Calculated properties

WC predicts that Al1 Co1 Cu1 Ir1 (space group F-43m) has a density of states within about 0.2 eV of the Fermi level of 1.011 states/eV per atom, a mean Fermi velocity of 2.711 10⁵ m/s, a spin polarisation near the Fermi level of -65.52 % and a largest spin moment on one atom of 0.958 μB.